Simulation summary

HgZn2S3 (Imm2), (100) surface, 3.9 Å film
functional: LDA
calculated energy gap: 2.19 eV

(001)-oriented monoclinic LuBiO4 surface (P2_1/c, monoclinic), 7.6 Å film
functional: HSE
calculated energy gap: 1.76 eV

cubic TaRhCu4 (F-43m, cubic)
functional: r2SCAN+rVV10
calculated energy gap: 0.00 eV

cubic Mg2ScPd (F-43m, cubic)
functional: r2SCAN+rVV10
calculated energy gap: 0.00 eV